First-principles data

We ran r2SCAN-D4/SMD//B3LYP-D4 on H<sub>3</sub>PO<sub>4</sub>-assisted hydrolysis of the Si–N bond in the SiCN cluster model SiF<sub>3</sub>-N(CH<sub>3</sub>)SiH<sub>3</sub> in aqueous solution (3 extra explicit H2O, [etchant] = 1 M, associative pathway) (remark: this method missed its lab check; the change with temperature is unreliable; ωB97M-V's Si-N barriers are far below those from measured etch rates) and found that its log10 of the per-bond transition state theory rate in s⁻¹ at 80 °C in 1 M etchant is 5.9 and its log10 of the per-bond transition state theory rate in s⁻¹ at 160 °C in 1 M etchant is 6.0.

We ran DD-PBE0 on HSE06 geometries on the Al<sub>Zr</sub>–H<sub>i</sub> center in ordered Hf<sub>0.5</sub>Zr<sub>0.5</sub>O<sub>2</sub> (Pc) (polar orthorhombic phase, Hf and Zr in alternate (001) planes, charge +1, spin 1/2, about C1 symmetry, nucleus: Zr with 7 O at 2.04 to 2.25 Å, 2.04 Å from the atom with the most spin) (remark: a lower, rearranged state exists; the isotropic part is numerically unsure by about 3 MHz; the isotropic part lacks core polarization) and found that its a<sub>iso</sub>(⁹¹Zr) is 13.2 MHz.